DFT results

Calculations on TiTaCu2Ge4 (P4mm) with PET-OMat-S (machine-learned potential) yield a lowest zone-center optical phonon frequency (negative if imaginary) of 90.38 cm-1.
Calculations on anatase HfO2 (I41/amd) (at 3 GPa) with PBEsol yield a lowest zone-center optical phonon frequency (negative if imaginary) of 116.0 cm-1.
With r2SCAN+D3(BJ), we obtain for Rh$_3$P$_3$I$_5$Cl (P31m, No. 157) a lowest zone-center optical phonon frequency (negative if imaginary) of 43.41 cm-1.
With r²SCAN, we obtain for MgAs$_2$O$_6$ (P$\bar{3}$1m, No. 162) a lowest zone-center optical phonon frequency (negative if imaginary) of 196.1 cm-1.